Computed values

Q: What does r2SCAN+rVV10 give for Sn$_2$GeO$_6$ (Pnma, No. 62)?
A: The net magnetic moment is 0.00 μB per atom.

Q: What does r²SCAN give for SrNbWO$_6$ (P2$_1$/c, No. 14)?
A: The volume is 13.2 Å³ per atom.

Task: estimate the r2SCAN+U result for Cu$_8$Cr$_4$Ge$_7$O$_{24}$ (P-3m1, No. 164).
Answer: largest atomic moment 2.38 μB, magnetisation 0.00 T and lead of parallel spins over the best other order -50 meV per magnetic atom

Q: What does r2SCAN+DMFT on the frontier bands at 600 K give for Ti2O3 (C2/c) (bands: r2scan, kelvin: 600)?
A: The instantaneous local moment along one axis by DMFT on the frontier bands is 1 μB.

Q: What does r²SCAN give for VRu2B (P21/m)?
A: The formation energy is -0.41 eV per atom.

Task: estimate the r2SCAN+rVV10 result for Ta$_3$SiBi$_2$ (P4/nmm, No. 129).
Answer: density 12.41 g/cm³, energy above competing phases 296 meV/atom, cohesive energy 5.85 eV/atom and states at Fermi level 0.43 per eV per atom

Q: What does r2SCAN+rVV10 give for MoMn$_7$As$_6$ (Cm, No. 8)?
A: The density is 6.69 g/cm³, the cohesive energy is 3.86 eV/atom and the states at Fermi level is 0.40 per eV per atom.

Task: estimate the r²SCAN result for Nb$_3$Mn$_3$BeSiP (P-6, No. 174).
Answer: largest atomic moment 2.99 μB, magnetisation 0.00 T, size of the spin polarisation at Fermi level 0.00 % and lead of parallel spins over the best other order -22 meV per magnetic atom